Computed values

Task: estimate the PBEsol result for Ni$_3$Cu (I4/mmm).
Answer: cell volume per atom 10.6 Å³/atom